RPBE on r2SCAN geometries predicts that the recoil ejection of SiH2 from the surface of (100)-oriented Si0.5Ge0.5 (2×1 reconstruction, starting termination of one H per dimer atom, subsequent HF uptake of 2.4 nm⁻²) (SiH2 recoiling as a unit along the outward normal, bound to the surface by 2 Si–Ge bonds, its Si initially 2.95 Å below the uppermost atom, 1.22 nm² supercell at 0 K) (remark: not checked against measurements) has a frozen-fragment dissociation energy for loss of neutral SiH2 of 3.92 eV.
r2SCAN gives the recoil ejection of Hf from the surface of amorphous HfO2 with 2 Br substituted for each O at 0.8 per nm², from the bare surface (θ = 0° kick along the outward normal to Hf, anchored by 5 Hf-O and 1 Hf-Br bonds, 1.65 Å below the highest atom, 1.19 nm² cell, 0 K) (remark: not checked against measurements; a learned potential made the glass) an E_removal (neutral Hf to infinite separation, unrelaxed) of 23.60 eV.
PBEsol on r2SCAN geometries predicts that the recoil ejection of H from the surface of HCl-treated Si(111) (starting termination of one H per top Si, uptake of 1.7 HCl per nm²) (momentum imparted along the outward normal to the topmost atom, H, held to the surface by 1 H-Si bond, 1.15 nm² surface cell at 0 K) (remark: the same calculation in r2SCAN missed its lab check on differences between elements' cohesive energies) has an E_removal (neutral H to infinite separation, unrelaxed) of 3.65 eV.
r2SCAN+rVV10 on r2SCAN geometries gives the recoil ejection of GeBr from the surface of initially bare Ge(100), with buckled dimers (p(2×2)), then modified (added HBr: 0.8 per nm²) (kick along the outward normal to the group GeBr as a whole, which has 3 Ge-Ge bonds to the surface and whose Ge lies 2.23 Å below the highest atom, 1.28 nm² cell at 0 K) (remark: the same calculation in r2SCAN missed its lab check on differences between elements' cohesive energies) a frozen-fragment dissociation energy for loss of neutral GeBr of 5.26 eV.
r2SCAN predicts that the recoil ejection of Mo from the surface of initially clean Mo(110) with 14.3 H atoms added per nm² (Mo pushed directly away from the surface along its normal, 10 Mo-Mo and 3 Mo-H bonds holding it, 1.08 Å beneath the uppermost atom, 0.84 nm² cell at 0 K) (remark: this method missed its lab check on differences between elements' cohesive energies) has an E_removal (neutral Mo to infinite separation, unrelaxed) of 7.87 eV.
RPBE on r2SCAN geometries gives the recoil ejection of O from the surface of initially bare W(110), then modified (added O: 10.6 per nm²) (kick along the outward normal to the O atom, which has 3 O-W bonds to the surface and is outermost, 0.85 nm² cell at 0 K) (remark: the same calculation in r2SCAN missed its lab check on differences between elements' cohesive energies) an E_removal (neutral O to infinite separation, unrelaxed) of 6.56 eV.
PBEsol on r2SCAN geometries gives the recoil ejection of O from the surface of initially clean Ru(0001) with 5.3 O atoms added per nm² (0.76 nm² slab at 0 K, outermost O launched along the outward normal, 3 bonds to substrate Ru) (remark: the same calculation in r2SCAN missed its lab check on differences between elements' cohesive energies) an E_removal (neutral O to infinite separation, unrelaxed) of 6.12 eV.
RPBE on r2SCAN geometries gives the recoil ejection of AlCl from the surface of initially clean Al(100) with 3.1 Cl atoms added per nm² (kick along the outward normal to the group fragment of 1 Al and 1 Cl as a whole, which has 1 Al-Al and 2 Al-Cl bonds to the surface and whose Al lies 1.87 Å below the highest atom, 1.27 nm² cell at 0 K) (remark: the same calculation in r2SCAN missed its lab check on differences between elements' cohesive energies) a frozen-atom removal energy (to take neutral fragment of 1 Al and 1 Cl far away with every atom frozen) of 2.21 eV.
r2SCAN predicts that the recoil ejection of Cu from the surface of initially clean Cu(111) with 18.2 H atoms added per nm² (Cu pushed directly away from the surface along its normal, 9 Cu-Cu and 3 Cu-H bonds holding it, 0.85 Å beneath the uppermost atom, 0.66 nm² cell at 0 K) (remark: this method missed its lab check on differences between elements' cohesive energies) has an E_removal (neutral Cu to infinite separation, unrelaxed) of 5.32 eV.
PBEsol on r2SCAN geometries predicts that the recoil ejection of HF from the surface of rearranged amorphous SiO2 with free OH, then modified by adding 5.5 HF per nm² (1.45 nm² cell at 0 K, HF (no covalent bonds to the surface, F 2.78 Å under the highest atom) kicked as a whole along the outward normal) (remark: not checked against measurements; a learned potential made the glass) has a frozen-fragment dissociation energy for loss of neutral HF of 0.69 eV.
PBEsol on r2SCAN geometries gives the recoil ejection of Cl from the surface of initially bare cubic TaN(100), then modified (added Cl: 10.4 per nm²) (momentum imparted along the outward normal to the topmost atom, Cl, held to the surface by 1 Cl-Ta bond, 0.77 nm² surface cell at 0 K) (remark: not checked against measurements) an E_removal (neutral Cl to infinite separation, unrelaxed) of 4.92 eV.